Simulation summary

Formula, Space group, Case, Functional, Result
arsenic(III) telluride, -, "2D form, +1.5% uniaxial strain along a shortest lattice vector, other dimensions held", HSE06 hybrid DFT, ionization potential (IP) 5.08 eV
BaPbZr2O6, Pmm2, -, DFT (PBEsol), static dielectric constant ε0 75.2